Computed values

When the reaction Ta-O-H* + ZnEt2 → Ta-O-ZnEt* + C2H6 (next cycle's ligand exchange; following O-H* + TaCl5 → O-TaCl4* + HCl and then O-TaCl4* + H2O → O-TaCl3(OH)* + HCl and then O-TaCl3(OH)* + H2O → O-TaCl2(OH)2* + HCl and then O-TaCl2(OH)2* + H2O → O-TaCl(OH)3* + HCl and then O-TaCl(OH)3* + H2O → O-Ta(OH)4* + HCl; the grafted Ta is bonded to one O and one OH of the surface) on α-cristobalite SiO2(101) with a single-silanol surface concentration of 4.9 × 10¹⁴ cm⁻² (periodic cell with a 1.63 nm² cross section) is calculated with transition-state theory on rev-vdW-DF2//r2SCAN+rVV10 (remark: r2SCAN+rVV10 missed its lab check on barriers), the base-10 log of the elementary-step rate constant, in s⁻¹, from the adsorbed initial state at 400 °C is 11.0.

When the reaction O-H* + ZrCp(NMe2)3 → O-Zr(C5H5)(NMe2)2* + HNMe2 (first ligand exchange) on hydroxylated β-Ga2O3 substrate, (010) face, OH site density 5.8 nm^-2 (terminal) and 5.8 nm^-2 (bridging) (1.37 nm² slab cell) is calculated with transition-state theory on ωB97M-V//r2SCAN+rVV10 (remark: r2SCAN+rVV10 missed its lab check on barriers; a barrierless path may exist; a lower path may exist), the log10[k(100 °C)/s⁻¹], starting from the adsorbed state is 8.6, the log10[k(200 °C)/s⁻¹], starting from the adsorbed state is 9.3, the log10[k(300 °C)/s⁻¹], starting from the adsorbed state is 9.7 and the log10[k(400 °C)/s⁻¹], starting from the adsorbed state is 10.0.

When the reaction SiH2CH3* + H* → SiH2* + CH4(g) (elimination from an adsorbed fragment; the group's CH3 leaves with the other site's H) at two bonded surface atoms (Ge-SiH2CH3 and Ge-H) on otherwise hydrogen-covered germanium (110) surface (1.36 nm² slab cell) is calculated with transition-state theory on r2SCAN+rVV10 (remark: not checked against measurements), the log₁₀ of the first-order rate constant for crossing the barrier from the start of the path, in s⁻¹, at 300 °C is -8.8, the log₁₀ of the first-order rate constant for crossing the barrier from the start of the path, in s⁻¹, at 400 °C is -5.5 and the log₁₀ of the first-order rate constant for crossing the barrier from the start of the path, in s⁻¹, at 500 °C is -3.1.

When the reaction AlMe2* → AlMe* + Me* (further dissociation; following AlMe3 → AlMe2* + Me*; the grafted Al is bonded to three Co of the surface) on clean (0001) surface of Co (0.84 nm² slab cell) is calculated with transition-state theory on RPBE//r2SCAN+rVV10 (remark: not checked against measurements; this method's largest rise lies between other states), the log₁₀ of the first-order rate constant for crossing the barrier from the start of the path, in s⁻¹, at 100 °C is 9.3, the log₁₀ of the first-order rate constant for crossing the barrier from the start of the path, in s⁻¹, at 200 °C is 9.8, the log₁₀ of the first-order rate constant for crossing the barrier from the start of the path, in s⁻¹, at 300 °C is 10.2 and the log₁₀ of the first-order rate constant for crossing the barrier from the start of the path, in s⁻¹, at 400 °C is 10.4.

When the reaction PH2* + H* → PH* + H2(g) (elimination from an adsorbed fragment; the group's H leaves with the other site's H) at two bonded surface atoms (Ga-PH2 and Sb-H) on otherwise unpassivated GaSb(110) surface (1.58 nm² slab cell) is calculated with transition-state theory on r2SCAN+rVV10 (remark: not checked against measurements; a higher saddle may lie on the way), the log10 of k in 1/s for the activated step at a temperature of 400 °C is 4.0, the log10 of k in 1/s for the activated step at a temperature of 550 °C is 5.8 and the log10 of k in 1/s for the activated step at a temperature of 700 °C is 7.1.

We ran transition-state theory on HSE06-D3(BJ)//r2SCAN+rVV10 on the etch step *Ge + *OH + HBr(g) → *Ge-Br + H2O(g) (HBr turning OH into H2O; once the site has reacted with 1 HBr) on clean rutile GeO2(110) surface (periodic slab with a lateral area of 1.07 nm²) (remark: not checked against measurements; sensitive to the slab's thickness; the products lie above the transition state) and found that its log base 10 of the per-second reaction rate constant of the adsorbed species at 25 °C is 11.3, its log base 10 of the per-second reaction rate constant of the adsorbed species at 250 °C is 11.5 and its log base 10 of the per-second reaction rate constant of the adsorbed species at 600 °C is 11.6.

When the reaction O-H* + Sn(hmds)2 → O-Sn(hmds)* + SiMe3(NHSiMe3) (first ligand exchange; hmds = bis(trimethylsilyl)amido) on hydroxylated rutile SnO2(110) at terminal and bridging OH coverages of 4.7 and 4.7 per nm² (1.29 nm² slab cell) is calculated with transition-state theory on HSE06-D3(BJ)//r2SCAN+rVV10 (remark: r2SCAN+rVV10 missed its lab check on barriers; crowded by its periodic images; other bonds change too; sensitive to the slab's thickness), the log10[k(100 °C)/s⁻¹], starting from the adsorbed state is 7.6, the log10[k(200 °C)/s⁻¹], starting from the adsorbed state is 8.6, the log10[k(300 °C)/s⁻¹], starting from the adsorbed state is 9.3 and the log10[k(400 °C)/s⁻¹], starting from the adsorbed state is 9.7.

We ran transition-state theory on r2SCAN+rVV10 on the etch step (*N)SiF3 + HCl(g) → *NH + SiClF3(g) (HCl breaking the last Si-N back bond; once the site has reacted with 2 HF) on amorphous Si3N4 with 4.3 NH2 and 4.3 NH per nm² (at the Si that starts bonded to F at 1.57, F at 1.58, F at 1.59 and N at 1.68 Å, whose 1.68 Å bond breaks, 1.16 nm² cell) (remark: this method missed its lab check on barriers; a higher saddle may lie on the way; a proton is already shared or passed in the adsorbed state; its edge-sharing tetrahedra may be unusually reactive; one patch of a glass that a learned potential made; one site of one small amorphous model; the reference surface relaxed to a lower form; the surface is metastable, as it has a lower form) and found that its log base 10 of the per-second reaction rate constant of the adsorbed species at 25 °C is -39.5, its log base 10 of the per-second reaction rate constant of the adsorbed species at 250 °C is -17.0 and its log base 10 of the per-second reaction rate constant of the adsorbed species at 600 °C is -5.0.

When the reaction Si-H* + VO(OiPr)3 → Si-VO(OiPr)2* + iPrOH (ligand exchange on a hydrogen-ended surface) on Si(100)-(2×1)-H with singly H-terminated dimer atoms (1.18 nm² slab cell) is calculated with transition-state theory on rev-vdW-DF2//r2SCAN+rVV10 (remark: not checked against measurements; crowded by its periodic images), the log10[k(100 °C)/s⁻¹], starting from the adsorbed state is -7.1, the log10[k(200 °C)/s⁻¹], starting from the adsorbed state is -2.9, the log10[k(300 °C)/s⁻¹], starting from the adsorbed state is -0.2 and the log10[k(400 °C)/s⁻¹], starting from the adsorbed state is 1.7.

We ran transition-state theory on rev-vdW-DF2//r2SCAN+rVV10 on the reaction O-H* + AlCl3 → O-AlCl2* + HCl (first ligand exchange) on hydroxylated bixbyite In2O3(111) with 3.4 bridging OH/nm² (1.78 nm² slab cell) (remark: r2SCAN+rVV10 missed its lab check on barriers; the products lie above the transition state; the saddle may be that of another motion) and found that its log10[k(100 °C)/s⁻¹], starting from the adsorbed state is -1.2, its log10[k(200 °C)/s⁻¹], starting from the adsorbed state is 1.9, its log10[k(300 °C)/s⁻¹], starting from the adsorbed state is 3.8 and its log10[k(400 °C)/s⁻¹], starting from the adsorbed state is 5.2.

When the reaction TiCl4 → TiCl3* + Cl* (dissociative adsorption) on bare monoclinic WO3(001) (1.08 nm² cell) is calculated with transition-state theory on r2SCAN+rVV10 (remark: this method missed its lab check on barriers), the log10[k(100 °C)/s⁻¹], starting from the adsorbed state is 6.5, the log10[k(200 °C)/s⁻¹], starting from the adsorbed state is 7.8, the log10[k(300 °C)/s⁻¹], starting from the adsorbed state is 8.6 and the log10[k(400 °C)/s⁻¹], starting from the adsorbed state is 9.2.

We ran transition-state theory on HSE06-D3(BJ)//r2SCAN+rVV10 on the reaction Cl* + H* → HCl(g) (recombinative desorption) at an adatom and the nearest rest atom (Ge-Cl and Sn-H) on otherwise clean Ge(111)-(2×2) with adatoms (1.66 nm² slab cell) (remark: r2SCAN+rVV10 missed its lab check on barriers) and found that its log10 of k in 1/s for the activated step at a temperature of 300 °C is 3.3, its log10 of k in 1/s for the activated step at a temperature of 400 °C is 4.8 and its log10 of k in 1/s for the activated step at a temperature of 500 °C is 5.9.

When the etch step *HfCl2 + *O + HF(g) + HF(g) → *HfCl2-F + *O-H + HF(g), where F is shared with Hf (HF splitting its H-F bond over HfCl2 and O, with a second HF as the proton's relay) on chlorinated m-HfO2(-111) with 2.3 terminal and 6.9 bridging Cl per nm² (at a site where one Hf atom starts bonded to O at 1.98, O at 2.03, O at 2.06, O at 2.17, O at 2.31, Cl at 2.42, Cl at 2.73 Å, 1.31 nm² cell) is calculated with transition-state theory on RPBE//r2SCAN+rVV10 (remark: not checked against measurements; a higher saddle may lie on the way; includes the strain of a crowded layer), the log10 of the kinetic constant in s⁻¹ for the adsorbed molecule passing over the barrier at 25 °C is -24.1.

When the reaction OH* + H* → O* + H2(g) (elimination from an adsorbed fragment; the group's H leaves with the other site's H) at two bonded surface atoms (In-OH and N-H) on otherwise clean InN(10-10) (1.61 nm² cell) is calculated with transition-state theory on HSE06-D3(BJ)//r2SCAN+rVV10 (remark: not checked against measurements; a spin crossing wasn't calculated; the surface rearranged as it relaxed; this method's largest rise lies between other states), the log₁₀ of the first-order rate constant for crossing the barrier from the start of the path, in s⁻¹, at 400 °C is -24.4, the log₁₀ of the first-order rate constant for crossing the barrier from the start of the path, in s⁻¹, at 550 °C is -17.5 and the log₁₀ of the first-order rate constant for crossing the barrier from the start of the path, in s⁻¹, at 700 °C is -12.7.

We ran transition-state theory on HSE06-D3(BJ)//r2SCAN+rVV10 on the etch step (*Ge)(*Si)GeF2 + HF(g) + H2O(g) → (*Ge)GeF3 + *SiH + H2O(g) (HF breaking the Ge-Si back bond, with H2O as the proton's relay; once the site has reacted with 1 HF) on Si0.5Ge0.5(100)(2×1) with two H per dimer (one on each atom) (reacting Ge with initial Ge–F 1.75, 1.77 Å, Ge–Si 2.39 Å and Ge–Ge 2.43 Å, 2.39 Å bond cleaved, 1.22 nm² supercell) (remark: r2SCAN+rVV10 missed its lab check on barriers; a lower path may exist; one random arrangement of the alloy) and found that its log base 10 of the per-second reaction rate constant of the adsorbed species at 25 °C is -22.0, its log base 10 of the per-second reaction rate constant of the adsorbed species at 250 °C is -7.7 and its log base 10 of the per-second reaction rate constant of the adsorbed species at 600 °C is -0.2.

When the reaction CH3* + H* → CH4(g) (recombinative desorption) at a threefold atom at the trench's edge and the dimer atom that it bears (In-CH3 and As-H) on otherwise clean InAs(001)-β2(2×4) (2.96 nm² cell) is calculated with transition-state theory on HSE06-D3(BJ)//r2SCAN+rVV10 (remark: r2SCAN+rVV10 missed its lab check on barriers; a higher saddle may lie on the way), the log10 of k in 1/s for the activated step at a temperature of 400 °C is 0.6, the log10 of k in 1/s for the activated step at a temperature of 550 °C is 2.9 and the log10 of k in 1/s for the activated step at a temperature of 700 °C is 4.5.

When the reaction C (second layer) + Si (top layer) → C (top layer) + Si (second layer) (direct exchange between the top two layers; the two bonded atoms swap places directly, with no adatom or vacancy to help) on clean Si(001)-(2×1) surface (2.36 nm² slab cell) is calculated with transition-state theory on rev-vdW-DF2//r2SCAN+rVV10 (remark: not checked against measurements; a bare dimer is flat rather than buckled in some state; a structure isn't fully relaxed; its electronic state is in doubt; the reference surface relaxed to a lower form; this method's largest rise lies between other states), the log10 of k in 1/s for the activated step at a temperature of 400 °C is 0.3, the log10 of k in 1/s for the activated step at a temperature of 600 °C is 3.3, the log10 of k in 1/s for the activated step at a temperature of 800 °C is 5.2 and the log10 of k in 1/s for the activated step at a temperature of 1000 °C is 6.5.

When the reaction O-H* + O-InMe2* → (O)2InMe* + CH4 (later ligand exchange; following O-H* + InMe3 → O-InMe2* + CH4; the grafted In is bonded to one O and one OH of the surface) on hydroxylated wurtzite ZnO(0001) (5.6 bridging OH nm⁻²) (1.08 nm² slab cell) is calculated with transition-state theory on rev-vdW-DF2//r2SCAN+rVV10 (remark: r2SCAN+rVV10 missed its lab check on barriers; may be largely strain; the polar slab has an unscreened field), the log₁₀ of the first-order rate constant for crossing the barrier from an intermediate, in s⁻¹, at 100 °C is 1.4, the log₁₀ of the first-order rate constant for crossing the barrier from an intermediate, in s⁻¹, at 200 °C is 3.8, the log₁₀ of the first-order rate constant for crossing the barrier from an intermediate, in s⁻¹, at 300 °C is 5.4 and the log₁₀ of the first-order rate constant for crossing the barrier from an intermediate, in s⁻¹, at 400 °C is 6.5.

We ran transition-state theory on RPBE//r2SCAN+rVV10 on the etch step (*N)(*O)2Si(NH2) + HCl(g) → (*N)(*O)2SiCl + NH3(g) (HCl replacing NH2) on amorphous Si2N2O terminated with 1.7 NH2, 3.4 OH and 3.4 NH groups per nm² (reacting Si: initial d(Si-O) = 1.63, 1.64 Å, d(Si-N) = 1.71, 1.72 Å, 1.71 Å bond broken, 1.18 nm² supercell) (remark: r2SCAN+rVV10 missed its lab check on barriers; a higher saddle may lie on the way; a proton is already shared or passed in the adsorbed state; its edge-sharing tetrahedra may be unusually reactive; one patch of a glass that a learned potential made; one site of one small amorphous model; the saddle covers only a later part of the step; the surface is metastable, as it has a lower form) and found that its log base 10 of the per-second reaction rate constant of the adsorbed species at 25 °C is -0.5 and its log base 10 of the per-second reaction rate constant of the adsorbed species at 250 °C is 5.3.

We ran transition-state theory on r2SCAN+rVV10 on the reaction Zn(C2H5)2(g) → ZnC2H5* + C2H5* (dissociative adsorption) at the two atoms of one dimer (bare As and bare As) on clean GaAs(001)(2×4)-β2 (top-layer dimer, 2.55 nm² cell) (remark: this method missed its lab check on barriers) and found that its log10[k(400 °C)/s⁻¹], starting from the adsorbed state is 3.5, its log10[k(550 °C)/s⁻¹], starting from the adsorbed state is 5.3 and its log10[k(700 °C)/s⁻¹], starting from the adsorbed state is 6.5.